When Nb8Cr [#139] is calculated with r²SCAN, the lattice constant a is 9.785 Å, the lattice constant c is 3.252 Å, the density is 8.484 g/cm³ and the mean distance to the nearest neighbour is 2.769 Å.

When Sr2AuBiO6 [C2/m] is calculated with MACE-MPA-0 (machine-learned potential), the shear modulus (Hill average) is 29.43 GPa, the Young's modulus (Hill average) is 78.77 GPa, the Poisson's ratio (Hill average) is 0.339, the longitudinal speed of sound in a polycrystal is 4.111 km/s, the transverse speed of sound in a polycrystal is 2.031 km/s and the elastic Debye temperature is 270.7 K.